Q: What does DD-PBE0 on HSE06 geometries give for a Cl<sub>As</sub> center in zinc-blende GaAs (charge +1, spin 1/2, about C3v symmetry, nucleus: As with 4 Ga at 2.44 to 2.46 Å, 2.46 Å from the atom with the most spin, mean of 3 alike) (remark: this charge is never the stable one; the isotropic part lacks core polarization)?
A: The ⁷⁵As isotropic hyperfine coupling constant a<sub>iso</sub> is 110 MHz and the ⁷⁵As anisotropic hyperfine constant b (A∥ = a + 2b) is 13.6 MHz.